Compound  Space group  Case  Functional  Result  experimental value
Ag6Cu6Sn3Sb  Pmm2  -  MACE-MPA-0 (machine-learned potential)  isotropic shear modulus μ (Hill approximation) 18.29 GPa; E_Hill 50.87 GPa; VRH Poisson's ratio 0.391; polycrystalline longitudinal sound velocity 3.349 km s⁻¹; isotropic aggregate V_S 1.419 km s⁻¹; Debye temperature from elastic constants 185.0 K  -
monoclinic Ag₂CoCu  #10  +0.8% biaxial strain in the (010) plane  PBEsol  atomic volume 14.1 Å^3/atom  -
trigonal ordered GaSe₀.₇₅S₀.₂₅  #156  +2% biaxial strain in the (0001) plane  HSE06@PBE  computed band-gap energy 1.12 eV  -
trigonal SeSnTe  #164  -  rVV10  crystal density 5.835 g cm⁻³; average nearest-neighbor distance 2.919 Å; lattice parameter a 4.062 Å; c 12.96 Å; average of the 6 shortest interatomic distances from the Sn site 3.109 Å  -
PbFCl-type ClOY  -  +2.25% shear strain between [001] and [100]  GW (G₀W₀@PBE)  computed band-gap energy 6.84 eV  -
monoclinic Ni₄PdPt₃Si₈  #6  at 20 GPa  SCAN  D(E) averaged from about 0.4 eV below to about 0.4 eV above E_F 0.241 states/eV per atom  -
rhombohedral MgS₃Se₂Zn₄  #160  -  PET-MAD-S 1.6+D3(BJ) (machine-learned potential)  isotropic shear modulus μ (Hill approximation) 28.52 GPa; E_Hill 75.07 GPa; single-crystal elastic constant C11 109.4 GPa; single-crystal elastic constant C12 51.79 GPa; single-crystal elastic constant C13 40.81 GPa; single-crystal elastic constant C33 126.3 GPa  -
orthorhombic CNa₆S  #47  -  PBE+D3  D(E) averaged from about 0.2 eV below to about 0.2 eV above E_F 0.304 states/eV per atom  -
beta-HgS  -  -  PBEsol  crystal density 7.586 g cm⁻³; average nearest-neighbor distance 2.548 Å; lattice parameter a 5.884 Å; average of the 4 shortest interatomic distances from the Hg site 2.548 Å  density 7.7 g/cm³ (zincblende, 300 K), a = 5.852 Å (sphalerite, 298 K)
anatase HfO₂  -  -  r2SCAN  enthalpy of formation -3.77 eV atom⁻¹  HfO2 (monoclinic, P21/c): formation enthalpy -1144.7 kJ/mol (298 K)
cubic NbW  #221  -  RPBE  D(E) averaged from about 0.2 eV below to about 0.2 eV above E_F 0.613 states/eV per atom  -
ZnTe  F-43m  -  HSE06@PBE  computed band-gap energy 1.92 eV  band gap 2.26 eV (298 K)
Re₂S₅SeTa  -  ultrathin sheet, +1.2% uniaxial strain in its plane, at right angles to a shortest lattice vector  PBE  transverse in-plane strain ε_trans -0.397 %  -
monoclinic ClCs₂NRb₂  #6  -  PBEsol  enthalpy of formation -0.31 eV atom⁻¹  -
trigonal ordered Si₀.₅Ge₀.₅  #156  +1.6% biaxial strain in the (0001) plane  GW (G₀W₀@PBE)  computed E_g^dir 0.661 eV  -
H4CaMgO4  C2/m  -  SevenNet-l3i5+D3(BJ) (machine-learned potential)  bulk modulus B_0 54 GPa  -
2H-I₂Pb  #164  -  LDA  minimum optical phonon frequency ω_min at the Γ point (imaginary modes negative) 65.86 cm^-1  -
cubic O₃PbRu  #221  -  PBE  D(E) averaged from about 0.2 eV below to about 0.2 eV above E_F 0.525 states/eV per atom; spin polarization near the Fermi level -7.70 %; maximum atom-resolved spin moment 1.038 μB  -
tetragonal Ge₂NbO₆Zr  #123  -  r2SCAN  crystal density 5.303 g cm⁻³; average nearest-neighbor distance 2.162 Å; lattice parameter a 4.058 Å; c 8.088 Å; average of the 6 shortest interatomic distances from the Nb site 2.005 Å  -
trigonal HfS₆SnTa  #156  at 1 GPa  PBE+D3(BJ)  computed band-gap energy 0.00 eV  -
trigonal Mo₃S₅Se₃Ta  #156  -  HSE06  computed band-gap energy 0.00 eV  -
monoclinic EuGaO₃  #12  -0.8% uniaxial strain along [100]  PBEsol  atomic volume 13.7 Å^3/atom  -
monoclinic Al₃AsPSb  #8  -  HSEsol  computed E_g^dir 1.514 eV  -
monoclinic C₂Mo₃V  #7  +2% biaxial strain in the (001) plane  PBEsol  atomic volume 12.1 Å^3/atom  -